At the r²SCAN+rVV10 level, the reaction OH* + BuSH → SBu* + H2O (BuSH = butanethiol) on methylated amorphous SiO2 (a model of SiOCH), with 2.8 Si-CH3 and 1.4 OH per nm² (1.45 nm² cell) (remark: this method missed its lab check on barriers; one patch of a glass that a learned potential made; the slab may have a lower form) shows a ΔE‡ (from the adsorbed state) of 1.68 eV and a saddle-point energy relative to the isolated reactants of 0.92 eV.
According to r²SCAN+rVV10, the etch step (*Si)2(*SiH)Si(OH) + HBr(g) → (*Si)2SiBr(OH) + *SiH2 (HBr breaking the Si-Si dimer bond) on silicon (100)-(2×1) whose dimers each hold one OH and one hydrogen, with all OH on the same side of the row (1.18 nm² supercell) (remark: this method missed its lab check on barriers) has a ΔE‡ relative to the adsorbed state of 1.00 eV, a ΔETS (relative to the separated reactants) of 0.49 eV and an activation energy of the reverse reaction of 1.53 eV.